{"compound": "bare (110) face of molybdenum", "system": "reaction imidazole → N2C3H3* + H* (by N-H scission), 1.12 nm² cell", "method": "r²SCAN+rVV10", "atoms-in-molecules (AIM) charge of the reacting Mo atom at the transition state [e]": 0.29, "atoms-in-molecules (AIM) charge of the reacting N atom at the transition state [e]": -1.07, "atoms-in-molecules (AIM) charge of the reacting H atom at the transition state [e]": 0.05}